Computed values

Task: estimate the DD-PBE0 on HSE06 geometries result for Y on Al's site next to interstitial H in wurtzite AlN (P63mc) (charge 0, spin 1/2, about Cs symmetry, nucleus: N with 3 Al at 1.87 Å and 1 Y at 2.22 Å, 2.28 Å from the atom with the most spin) (remark: this charge is never the stable one).
Answer: isotropic part of the nitrogen-14 hyperfine tensor 5.62 MHz, ¹⁴N anisotropic hyperfine constant b (A∥ = a + 2b) 2.41 MHz, quadrupolar coupling constant C<sub>Q</sub> for nitrogen-14 -1.03 MHz and net unpaired spin inside the atomic Voronoi polyhedron 0.041 electrons

Q: What does RPBE give for a periodically ordered alloy containing 1 Sn_In per 8 In lattice sites in indium(III) phosphide (F-43m) (neutral In7SnP8 cell of symmetry F-43m)?
A: The mean lattice parameter ⟨a⟩ (host-cell basis) is 6.057 angstrom.

Q: What does PBE0-D3(BJ) on r2SCAN+rVV10 geometries give for one H2 molecule in a-HfAl<sub>2</sub>O<sub>5</sub> (at one cell's lowest site, centred 1.88 Å from the nearest atom of the undisturbed glass, closest contact H to O 2.10 Å) (remark: not checked against measurements; a learned potential made the glass; for the intact gas, which may also react with the glass)?
A: The solution energy E<sub>sol</sub> (gas-phase reference, negative = bound) is 0.49 eV.

Q: What does HSE06 ΔSCF on r2SCAN geometries give for an oxygen divacancy in rhombohedral lanthanum aluminum oxide (charge +2, atom: Al with 4 O at 1.83 to 1.91 Å, 1.9 Å from the defect) (remark: such values missed their lab check, which had only other elements)?
A: The Al 2p core-electron binding energy shift (ΔCEBE) relative to the pristine lattice is -0.57 eV.

Q: What does PBE0-D3(BJ)/SMD//B3LYP-D4 give for cleavage of Hf–O in Hf(OH)<sub>3</sub>–OY(OH)<sub>2</sub>(H<sub>2</sub>O) by HF and H<sub>3</sub>O⁺ (aq.), doped or mixed HfO<sub>2</sub> cluster model (3 further explicit waters, etchant at 1 mol/L, its parts already together, a path on which the metal first binds the new group) (remark: this method missed its lab check; the change with temperature is unreliable; the metal has fewer neighbors than in many solids, so may react far more easily than its film; the metal may hold too few waters; ωB97M-V's barriers on metals are below measured ones; forms with a further bridge, which can be much lower, were left out)?
A: The log10 of the reaction rate per bond in 1/s from the Eyring equation at 80 °C with the preassociated etchant complex at 1 M is 6.3.

Q: What does RPBE//rev-vdW-DF2 give for the reaction Mo((CH3)3CN)2(N(CH3)2)2* → Mo(CH3C(CH2)(CH3)N)((CH3)3CN)(N(CH3)2)2* + H* on Mo(110) precovered with 14.3 Al per nm² (1.75 nm² cell)?
A: The apparent activation barrier, referenced to the gas-phase reactant is 2.42 eV and the transition-state energy relative to that on the clean surface, both referenced to the gas phase is 1.91 eV.

Task: estimate the PBEsol on HSE06 geometries result for Os on Ti's site in tetragonal SrTiO3 (I4/mcm) (charge +1, spin 3/2, about C1 symmetry, nucleus: O with 1 Os at 1.93 Å, 1 Ti at 2.06 Å and 2 Sr at 2.73 to 2.75 Å, 1.93 Å from the atom with the most spin) (remark: some of the distortion may be the host's own).
Answer: ¹⁷O hyperfine coupling (A<sub>xx</sub> + A<sub>yy</sub> + A<sub>zz</sub>)/3 -0.87 MHz, axial component of the ¹⁷O hyperfine tensor, (A∥ − A<sub>iso</sub>)/2 4.32 MHz, ¹⁷O C<sub>Q</sub> -3.46 MHz and net unpaired spin inside the atomic Voronoi polyhedron 0.179 electrons

Task: estimate the LAK on r2SCAN geometries result for an H atom (neighbours Ga at 1.65 Å (which has 3 O), Zn at 1.87 Å (3 O); nearest O at 2.81 and 2.92 Å) at an O vacancy holding one H (charge +1; as H on metal; the missing O was bonded to 1 Ga and 2 Zn; nearest metals Ga at 1.9 Å, Zn at 1.9 Å, Zn at 2.5 Å, Ga at 3.3 Å and Zn at 3.4 Å) in amorphous indium gallium zinc oxide with an atomic ratio of In:Ga:Zn = 1:1:2 (remark: such values missed their lab check, which had only other elements; a learned potential made the glass).
Answer: ²H quadrupole coupling constant C_Q 0.067 MHz and electric field gradient asymmetry parameter 0.22